Calculated properties

AlBN2 (P-6m2, hexagonal) by rVV10 (remark: doubtful: the cell and its end members may not have kept one structure) -> mixing energy relative to BN and AlN in the P-6m2 structure 673.6 meV per atom